Computed values

Compound & System & Method & Remark & Result \\
\hline
OH-terminated α-cristobalite SiO₂(101) with 4.9 single Si-OH groups per nm² & band of the Si-O stretch of OH bonded to Si (mixed with the motion of the slab's own bonds; the higher in wavenumber of 2 such; one mode per cell) at the reacting site after the step O-H* + MoOCl4 → O-MoOCl3* + HCl, 1.6 nm² cell & rev-vdW-DF2 & the product may have lower forms & mean length of the bonds involved in the stretch 1.631 angstrom \\
interstitial H in amorphous InGaZnO4 of low density (4.75 g/cm³) & 168-atom sample no. 3, Fermi level at the conduction band minimum, against ½H2 & HSE06 & a learned potential made the glass; not checked against measurements & ΔEf of the most stable configuration among the sites, q = +1 -1.07 eV; lowest formation energy over sites at charge -1, considering only hydride configurations at -1 0.04 eV \\